First-principles data

According to GGA-PBEsol, Sn₂SiGe₃N₈ (Pm, No. 6) has a bulk modulus of 160 GPa.
According to GGA-PBEsol, Y2Sc2InN5 (C2/m) has a bulk modulus of 183 GPa.
At the GGA-PBE level, NbMoCN (P3m1, No. 156) shows a bulk modulus of 324 GPa.
At the MACE-MPA-0 (machine-learned potential) level, ordered TiSi₀.₅Ge₀.₅ (Pmmm, No. 47) shows a bulk modulus of 114 GPa.
At the GGA-PBE level, In₃Al₂GaN₆ (P31m, No. 157) shows a bulk modulus of 147 GPa.
According to r2SCAN+rVV10, Hg₃Zn₃TeS₂Se₃ (P31m, No. 157) has a bulk modulus of 59 GPa.
At the MACE-MPA-0 (machine-learned potential) level, L12 Ni₃Pd (Pm3̄m, No. 221) shows a bulk modulus of 193 GPa.
At the SevenNet-0 (machine-learned potential) level, HfPtBi (I4mm, No. 107) shows a bulk modulus of 93 GPa.
At the SevenNet-l3i5 (machine-learned potential) level, SnGe2Te2Se (P1) shows a bulk modulus of 30 GPa.
At the GGA-PBEsol level, Mg₂GeSiN₄ (Pc, No. 7) shows a bulk modulus of 166 GPa.
At the MACE-MPA-0 (machine-learned potential) level, ordered PdSi₀.₅Ge₀.₅ (Pmc2₁, No. 26) shows a bulk modulus of 123 GPa.
At the SevenNet-l3i5 (machine-learned potential) level, Sr2CaMgC4O12 (Pm) shows a bulk modulus of 67 GPa.